clean ruthenium (0001) surface, reaction RuCpEt(CO)2 → Ru(C5H5)Et(CO)* + CO* (RuCpEt(CO)2 = dicarbonyl(cyclopentadienyl)(ethyl)ruthenium) at a full inhibitor layer of acetylacetone (enol) (bound by Hacac → C5H7O2* + ½ H2; 2.5 per nm²), 1.57 nm² supercell by r2SCAN+rVV10 (remark: not checked against measurements; from a constrained structure, not a true saddle; the inhibitors move aside, over an unknown barrier) -> TS energy relative to separated reactants 0.96 eV, energy barrier with respect to the adsorbed state 1.77 eV, transition-state destabilization by the inhibitor (positive if raised), inhibited minus uninhibited surface at their respective best sites 4.12 eV